## HgCdSSe (R3m)
DFT (PBEsol) results
GH: 15.60 GPa
isotropic Young's modulus in the Voigt–Reuss–Hill (VRH) scheme: 42.79 GPa
c11: 82.35 GPa
c12: 45.21 GPa
c13: 39.52 GPa
c33: 87.30 GPa